| Crystal | Case | Functional | Remark | Interlayer adhesion energy per interface [meV/Å²] | Electrostatic potential of the top vacuum region relative to the bottom one [mV] | out-of-plane 2D polarization (positive upward) [pC/m] |
|---|---|---|---|---|---|---|
| a 5-layer stack of BN in Ab Bc Ca Ab Ba stacking | sites lettered from the bottom, anions in capitals | r2SCAN+rVV10 | not checked against measurements | 21.46 | 368.5 | 3.263 |
| 5-layer stack of WS2 in AbA BcB CbC BaB AcA stacking | stacking sequence read from the bottom up, capital letters denote anions | r2SCAN+rVV10 | not checked against measurements | 22.42 | -163.6 | -1.449 |